Simulation summary

| compound | space group | system | functional | displacement of Li from the lattice site [Å] |
|---|---|---|---|---|
| IGZO (ZnInGaO4) | R3m | zinc-site lithium (Li(Zn)), ordered structure, -1 charge state | r²SCAN | 0.01 |